Cd3Hg2Te5 in #160 by PBE+D4 → Hill shear modulus 11.31 GPa, Hill-averaged Young's modulus 31.02 GPa, elastic modulus C11 59.09 GPa, elastic modulus C12 32.95 GPa, elastic modulus C13 28.87 GPa
CN2NbTa2 in #38, (0 1 0) surface plane, t_film = 18.3 Å by DFT (PBEsol) → work function Φ 4.52 eV
CsErS4 in P4/nbm by MACE-MPA-0 (machine-learned potential) (remark: not the ground state) → Hill shear modulus 20.34 GPa, Hill-averaged Young's modulus 52.58 GPa, elastic modulus C11 70.34 GPa, elastic modulus C12 45.02 GPa, elastic modulus C13 18.12 GPa, elastic modulus C33 78.50 GPa
cuprite Cu2O, (1 1 1) surface plane, t_film = 12.2 Å by PBE+D3 (remark: doubtful: it includes the strain energy of another functional's geometry) → γ_surf 1.09 J/m^2
Se2Te2TiV in #6, sheet, 1-layer-thick film by DFT-LDA → magnetic moment per atom 0.18 μB per atom
CdO6Zn5 in #156, nickel on the zinc site (Ni_Zn) (site 1 of 5), sublattice concentration 1/15 by DFT (r2SCAN) (remark: doubtful: the moment doesn't fit the electron count, so bands are partly filled on this k-mesh) → total spin magnetic moment of the cell 2.32 μB, largest on-site spin moment 1.681 μB
Ca2Zn2S3Se in P3m1, (11-20) surface, 6.3 Å film by DFT (PBE) → EA 2.82 eV
tetragonal AgCs2F4, (0 0 1) surface plane, t_film = 22.2 Å by DFT (r2SCAN) → density of electronic states g(E) within roughly 0.2 eV on either side of the Fermi level 0.459 states/eV per atom
GaO3Sc in #12, (1 0 0) surface plane, t_film = 12.7 Å by DFT (r2SCAN) → theoretical Eg^dir 4.014 eV
Br3Cl3CsKPt in #160, (11-20) surface plane, t_film = 11.2 Å by PET-OMAD-S (machine-learned potential) → γ_surf 0.08 J/m^2
MoSe3TeW in #156, tantalum on the tungsten site (Ta_W), sublattice concentration 1/4 by rev-vdW-DF2 (remark: doubtful: the moment doesn't fit the electron count, so bands are partly filled on this k-mesh) → theoretical maximum gap around the Fermi energy 0.358 eV, theoretical highest occupied to lowest unoccupied eigenvalue gap 0.000 eV
GaBP2 in P3m1, (11-20) surface, 8.8 Å film by DFT (PBE) → γ_surf 0.42 J/m^2
AlIn3 in #139 by DFT-LDA → volume per atom 22.5 Å3/atom
Al2AsInP2 in #156, selenium on the phosphorus site (Se_P) (next to 3 Al and 1 In), x_Se = 12.5% by PBE0 → theoretical highest occupied to lowest unoccupied eigenvalue gap 0.000 eV
rutile TiO2 in P42/mnm, (100) surface, 9.2 Å film by DFT (r2SCAN) → average distance from each atom to its closest neighbor 1.855 Å, slab thickness between the outermost nuclei 8.809 Å, minimum distance between any two atoms 1.835 Å
vacancy-ordered double perovskite Rb2TeBr6 in Fm-3m, neutral Br interstitial, 36-atom cell, from the pure elements by SevenNet-l3i5 (machine-learned potential) → formation enthalpy 0.97 eV